DFT results

According to the learned potential PET-MAD, at its own relaxed structure and not DFT's, triclinic GeNb2O5 (P-1) has a MLIP-relaxed volume of 15.25 Å3/atom, a MLFF-predicted E_form after MLFF relaxation of -2.414 eV atom⁻¹ and a MLIP energy above competing phases (MLIP-relaxed structures) of 106 meV/atom.
According to the learned potential PET-MAD, at its own relaxed structure and not DFT's, monoclinic BaN4 (P21/m) has a MLIP-relaxed volume of 16.38 Å3/atom, a MLFF-predicted E_form after MLFF relaxation of -0.390 eV atom⁻¹ and a MLIP energy above competing phases (MLIP-relaxed structures) of 22 meV/atom.